First-principles data

According to r²SCAN, the Mg(Al)–Y(Al) center in w-aluminium nitride (charge -1, atom: Y with 5 N at 2.12 to 2.90 Å, part of the defect) has a ground-state partial charge on yttrium from Bader analysis of 1.93 e.